- Ge₇Si₂C₃ (space group Cm, No. 8), neutral vacancy on the Si sublattice (V_{Si}) (site 2 of 2), 36-atom cell: r2SCAN mean outward shift of the defect site's first shell of neighbours -0.204 Å, largest shift of a host atom 0.346 Å
- Mg2BiPO6 (space group Cmcm): SOGGA11 formation energy -2.0 eV per atom
- Ga₄Al₃P₂As₅ (space group R3m, No. 160), substitutional In impurity at the Ga site (In_{Ga}) (site 3 of 4), 1 in 12: r²SCAN+rVV10 substitution energy 0.4 eV
- Ti2MnFePt2Ga2 (space group P-4m2), Ir substituting for Pt (site 2 of 2), 1 in 8: PBEsol substitution energy -0.2 eV
- La₁₀Sn₄O₃ (space group I4/mmm, No. 139), neutral La self-interstitial (Laᵢ), 34-atom cell, from the pure elements: r²SCAN+SOC (remark: doubtful: it includes the strain energy of another functional's geometry) formation energy 0.6 eV
- HfSi₂C₃ (space group P3m1, No. 156): DD-RSH-CAM computed widest gap near the Fermi level 1.745 eV, computed gap between filled and empty levels 1.745 eV
- MgLaCuZn (space group F4̄3m, No. 216), (110) surface, 12.2 Å film: LDA work function 3.2 eV
- SnGeSSe3 (space group C2/m), neutral Sn-on-S antisite, 24-atom cell, from the pure elements: PET-MAD-S 1.6+D3(BJ) (machine-learned potential) (remark: doubtful: a label or description may not fit the structure that was computed) formation energy 1.2 eV